Hg2Cd2SeTe3 [Pmm2], arsenic substitutional on tellurium (site 1 of 2), site fraction 1/12 / PBEsol / energy of substitution: 1.05 eV
NiPt9Ta2 [P4/mmm], neutral tantalum-on-platinum antisite defect (site 1 of 4), supercell size: 24 atoms / r²SCAN / near-Fermi-level density of states (DOS, window half-width ≈ 0.4 eV): 0.531 states/eV per atom / DOS spin polarization near EF: -20.96 % / total spin moment per cell: 1.125 Bohr magnetons / max. atomic spin moment ms: 0.464 Bohr magnetons
ZrTi2GeO8 [Cmm2], (100) surface, 9.7 Å film / r²SCAN / VBM depth below vacuum: 7.72 eV
Ag2Au6Mn [C2/m] / r2SCAN+rVV10 / near-Fermi-level density of states (DOS, window half-width ≈ 0.2 eV): 0.269 states/eV per atom / DOS spin polarization near EF: -2.18 % / max. atomic spin moment ms: 4.418 Bohr magnetons
Zn5CdSSe5 [P3m1], gallium substitutional on zinc (site 1 of 5), site fraction 1/15 / r²SCAN (remark: doubtful: the moment doesn't fit the electron count, so bands are partly filled on this k-mesh) / total spin moment per cell: 0.875 Bohr magnetons / max. atomic spin moment ms: 0.224 Bohr magnetons
Pt3Al [I4/mcm], Li substituting for Al, 1 in 8 / HSE06 (remark: doubtful: the cell's symmetry or starting geometry may have kept it from a lower structure) / near-Fermi-level density of states (DOS, window half-width ≈ 0.4 eV): 0.496 states/eV per atom
Pd8Fe2Cr(100) surface [C2/m], 13.2 Å thin film / PBEsol (remark: not the ground state) / near-Fermi-level density of states (DOS, window half-width ≈ 0.2 eV): 1.107 states/eV per atom / DOS spin polarization near EF: 5.56 % / max. atomic spin moment ms: 3.360 Bohr magnetons
Al5W2Ti [P4/mmm], neutral aluminum-on-titanium antisite defect, 32-atom supercell, elemental reference states / r²SCAN / formation energy: 0.28 eV